transition-state theory on rev-vdW-DF2//r2SCAN+rVV10 run on bare W(110), reaction C8H20NSi* → CH2* + C7H18NSi* at a full inhibitor layer of (tert-butyl)(dimethylamino)dimethylsilane (bound by SiMe2(tBu)(NMe2) → SiC8H20N* + ½ H2; 2.0 per nm²), 1.48 nm² cell (remark: r2SCAN+rVV10 missed its lab check on layers' densities and losses; with estimated vibrations) finished: forward activation energy from the Arrhenius equation at 250 °C = 0.41 eV, log10[k₊ (s⁻¹)] for the forward reaction at 250 °C = 9.1, base-10 logarithm of the per-site forward rate in s⁻¹ at 250 °C, assuming no reverse reaction = 9.1
transition-state theory on optB88-vdW//r2SCAN+rVV10 run on clean TiN (100) facet, reaction C2H5S* → C2H4 + S* + H* at a full inhibitor layer of diethyl sulfide (bound by Et2S → C2H5S* + C2H5*; 2.2 per nm²), 1.78 nm² surface unit cell (remark: r2SCAN+rVV10 missed its lab check on layers' densities and losses; with estimated vibrations) finished: forward activation energy from the Arrhenius equation at 250 °C = 1.85 eV, log10[k₊ (s⁻¹)] for the forward reaction at 250 °C = -4.3, log10 of the rate constant of the reverse reaction in s⁻¹ at 250 °C = 8.7, Arrhenius activation energy for product desorption into the gas phase at 250 °C = 0.40 eV, common logarithm of k_des in s⁻¹ for the volatile product at 250 °C = 11.7
transition-state theory on ωB97M-V//r2SCAN+rVV10 run on a-HfO2 with a surface OH coverage of 6.7 per nm², reaction C7H8N* + H* → toluidine at a full inhibitor layer of p-toluidine (bound by toluidine + OH* → C7H8N* + H2O; 4.2 per nm²), 1.19 nm² surface unit cell (remark: r2SCAN+rVV10 missed its lab check on layers' densities and losses; one patch of a glass that a learned potential made) finished: forward activation energy from the Arrhenius equation at 250 °C = 0.66 eV, log10[k₊ (s⁻¹)] for the forward reaction at 250 °C = 6.6, log10 of the rate constant of the reverse reaction in s⁻¹ at 250 °C = 10.0, Arrhenius activation energy for product desorption into the gas phase at 250 °C = 1.30 eV, common logarithm of k_des in s⁻¹ for the volatile product at 250 °C = 6.5